DFT results

With r²SCAN, we obtain for Fe3CoIr2 (P-3m1) a volume per atom of 13.0 A^3/atom.